DFT results

Q: What does DFT-HSE06 give for Nb on Hf's site next to a vacancy of O in monoclinic HfO2 (space group P21/c) (on the O site with 4 Hf neighbours at a mean 2.20 Å, net spin 1 μB at charge -2 and 2 μB at charge -3, in a metastable form at charge -3) (remark: one charge would lose its carrier to a band; the host also self-traps holes; such values missed their lab check)?
A: The PL FWHM (0 K, hole capture, initial charge -3) is 0.44 eV.